{"formula": "Si(100)(2×1)-H, one H atop each dimer atom", "case": "etch step Cl2(g) → Cl (on a further Si) + Cl (on the site's own Si and its neighbour Si), with the surface's Si-Si parted (the first reaction of Cl2 near the Si-H end group's bond of (*Si)2(*SiH)SiH), 1.18 nm^2 surface supercell", "xc": "transition-state theory on HSE06-D3(BJ)//r2SCAN+rVV10", "remark": "r2SCAN+rVV10 missed its lab check on barriers; another bond may react more easily", "log10 of the pseudo-first-order rate constant in s⁻¹ per free site, from the gas at 1 Torr and 25 °C": -2.5, "log10 of the pseudo-first-order rate constant in s⁻¹ per free site, from the gas at 1 Torr and 250 °C": -0.2, "log10 of the pseudo-first-order rate constant in s⁻¹ per free site, from the gas at 1 Torr and 600 °C": 1.2, "log10 of the kinetic constant in s⁻¹ for the adsorbed molecule passing over the barrier at 25 °C": 2.9, "log10 of the kinetic constant in s⁻¹ for the adsorbed molecule passing over the barrier at 250 °C": 7.0, "log10 of the kinetic constant in s⁻¹ for the adsorbed molecule passing over the barrier at 600 °C": 9.2}